Calculated properties

Si3GeC4 [Cm], Cm order with 42% unlike pairs by PET-MAD-S 1.6 (machine-learned potential) => ΔE_f -0.2 eV per atom
MgPtGa [P6̄m2, #187] by WC (remark: doubtful: it includes the strain energy of another functional's geometry) => ΔE_f -0.7 eV per atom
Sr2ScAuS6 [Fm-3m] by PBEsol => volume 23 Å³ per atom
Ba6MgPbO2 [Fm-3m] by PBEsol => average DOS within approximately ±0.2 eV of the Fermi level 0.973 states/eV per atom
Sr2IrO4 [P4/mmm], -2% biaxial strain in the (100) plane by PBEsol => magnetization M 0.0 μ_B/atom [experiment: unstrained Sr2IrO4 (I41/acd): saturation moment per atom = 0.02 μB (weak ferromagnetic net moment from canted spins)]
Hf₅Pt₄Au [P4/mmm, #123] by HSE06 => average DOS within approximately ±0.2 eV of the Fermi level 0.632 states/eV per atom
Al6PSb5 [Pmmm], at 6 GPa by HSE06 => calculated energy band gap 0.0 eV
MgZnSeTe [R3m, #160] by PBEsol => θ_D from the mean sound velocity 217.8 K
ilmenite-type MgGeO₃ [R3̄, #148], uniaxial strain ∥ [0001]: -0.5% by r²SCAN+rVV10 => electron band mass 0.35 m_e
Ga₅B₃N₇As [P3m1, #156] by HSE06 => calculated energy band gap 0.0 eV
YRu [Pm-3m], -1.5% uniaxial strain along [111] by WC => volume 19 Å³ per atom
C₄Cl₃CoO₄Si [R3, #146] by rVV10 => volume 19 Å³ per atom
VReSe₄ [Cm, #8] by r²SCAN+rVV10 => volume 20 Å³ per atom
Mg₂AgAu₃Zn₁₀ [Cm, #8] by PET-MAD-S 1.6 (machine-learned potential) => volume 16 Å³ per atom
LiAgSO₄ [I4̄, #82] by r2SCAN (remark: doubtful) => harmonic average of the effective mass of holes over crystal directions 8.568 m_e
Al₃B₄N₇ [R3m, #160], uniaxial strain ∥ [112̄0]: +0.5% by r2SCAN => c-axis lattice parameter 48.23 Å, density ρ 3.347 g/cm3, average nearest-neighbor distance 1.617 Å, d_min(B–first shell) 1.519 Å, d_max from B to its first coordination shell 1.716 Å, mean lateral strain ε_lat -0.112 %